First-principles data

| crystal | space group | theory | photon energy hν at the 1 per micron onset of direct absorption [eV] | calculated blueshift of the absorption onset from the bandgap [eV] | photon energy hν at the 10 per micron onset of direct absorption [eV] | direct contribution to the absorption coefficient at 589 nm [per μm] | theoretical maximum power conversion efficiency of a 0.5 μm thick solar cell from direct absorption [%] |
|---|---|---|---|---|---|---|---|
| K3Sr2OsO6 | C2/m | r²SCAN shifted to the HSE06 gap | 3.05 | 0.09 | 3.14 | 0.00 | 2.3 |